Computed values

CuZnGaSe3 [Cm] | PET-MAD-S 1.6+D3(BJ) (machine-learned potential) | volume: 21.8 Å³/atom
Ni3Au2CuSn6 [P-3m1] | PBEsol | volume: 18.6 Å³/atom
LaZrPd2 [P4/mmm] | PBEsol | volume: 20.8 Å³/atom
AgCuGa<sub>2</sub>TeSe<sub>3</sub> [P1] | HSE06 | volume: 25.0 Å³/atom
Bi<sub>3</sub>AsSe<sub>3</sub>O<sub>4</sub> [Amm2] | SevenNet-l3i5 (machine-learned potential) | volume: 19.6 Å³/atom
SrAl<sub>2</sub>Ge<sub>2</sub>O<sub>8</sub> [P-3] | SevenNet-l3i5 (machine-learned potential) | volume: 15.1 Å³/atom
Ti<sub>5</sub>Cu<sub>2</sub>Ni [I4/mmm] | mBEEF | volume: 14.4 Å³/atom
Y<sub>3</sub>Lu<sub>3</sub>Ru<sub>4</sub>Ni<sub>2</sub> [I4/mmm] | PBEsol | volume: 18.2 Å³/atom